First-principles data

crystal	symmetry	case	theory	remark	result
Al3Sc (scandium trialuminide)	Pm-3m	randomly distributed substitutional Zn on Al sites, c = 2.9/100 per lattice site, or 4% relative to Al sites only	GGA-PBEsol	-	crystallographic density Dx 3.21 g/cm³; (V − V_perfect)/V_perfect at equal number of lattice sites (uncertainty ≥ 0.5 pp) -0.4 %
Hf0.5Zr0.5O2:Mg,Ta (6.25 and 12.5 cat%, respectively) in the monoclinic P21/c phase	-	zero external stress, random alloy modelled by one Hf13Zr13Ta4Mg2O64 SQS	r2SCAN+rVV10	-	volumetric mass density 8.066 g/cm³; ω_eff of the polar phonons 344 cm⁻¹
polar orthorhombic ZrO2 (space group Pca2_1) with 3.12% of the cations replaced by Si and 3.12% by Ti	-	zero external stress, random alloy modelled by one Zr30SiTiO64 SQS	r2SCAN+rVV10	the polar phase is strongly distorted	volumetric mass density 5.873 g/cm³; ω_eff of the polar phonons 223 cm⁻¹
monoclinic (P21/c) Hf0.5Zr0.5O2 with Gd on 6.25% and Ge on 3.12% of cation sites and compensating vacancies on 1.56% of O sites	-	zero external stress, random alloy modelled by one Zr15Hf14Gd2GeO63 SQS	r2SCAN+rVV10	-	volumetric mass density 7.779 g/cm³; ω_eff of the polar phonons 340 cm⁻¹
solid Ti2(C8H13O3)2(OiPr)6 (C8H13O3 has SMILES CC([O-])=CC(=O)OC(C)(C)C)	-	molecular crystal, space group P-1, 2 formula units per primitive cell, hypothetical packing copied from the Zr analogue	rev-vdW-DF2	-	volumetric mass density 1.218 g/cm³
wurtzite AlN with Fe on 8.33% of the cation sites	-	stress-free, one quasi-random Al44Fe4N48 cell	r2SCAN+rVV10	-	volumetric mass density 3.438 g/cm³; effective polar optical phonon frequency in the plane normal to c 665 cm⁻¹; effective polar phonon frequency for E ∥ c 608 cm⁻¹
Rh (rhodium)	Fm-3m	randomly distributed substitutional Sn on Rh sites, N_defects/N_sites = 2.9/100	GGA-PBEsol	-	crystallographic density Dx 12.6 g/cm³; (V − V_perfect)/V_perfect at equal number of lattice sites (uncertainty ≥ 0.5 pp) 1.2 %